Computed values

| Crystal | Functional | Minimum adatom–Ag distance in the ground-state adsorption geometry [Å] | zad − z_top(clean) at the lowest-energy site [Å] | Bader partial charge at the energetically preferred site [e] | Adatom local spin magnetic moment, magnitude, by Hirshfeld analysis at the energetically most favorable site [Bohr magnetons] | ΔE_hcp-fcc [eV] |
|---|---|---|---|---|---|---|
| lone Mo ad-atom on Ag(111) | r2SCAN+rVV10 | 2.82 | 2.22 | 0.37 | 4.67 | 0.009 |